Compound	System	Theory	Remark	Result
Cl-terminated Si(100)-(2×1) (initially one Cl per dimer atom) with 6.8 Cl atoms per nm² replaced by F	recoil ejection of SiF from the surface, kick along the outward normal to the group SiF as a whole, which has 3 Si-Si bonds to the surface and whose Si lies 1.51 Å below the highest atom, 1.18 nm² cell at 0 K, one trajectory after a recoil of 8.553 eV	r2SCAN molecular dynamics	-	SiF height at 101.88 fs relative to its initial position 3.56 Å; SiF height at 124.66 fs relative to its initial position 4.04 Å
rearranged form of amorphous Si3N4 with F and NH	recoil ejection of SiF from the surface, kick along the outward normal to the group SiF as a whole, which has 3 Si-N bonds to the surface and whose Si lies 1.49 Å below the highest atom, 1.16 nm² cell at 0 K, one trajectory after a recoil of 16.52 eV	r2SCAN molecular dynamics	a learned potential made the glass	SiF height at 6.61 fs relative to its initial position 0.53 Å; SiF height at 13.58 fs relative to its initial position 1.02 Å; SiF height at 22.93 fs relative to its initial position 1.54 Å; SiF height at 33.41 fs relative to its initial position 2.01 Å; SiF height at 46.91 fs relative to its initial position 2.52 Å; SiF height at 63.41 fs relative to its initial position 3.04 Å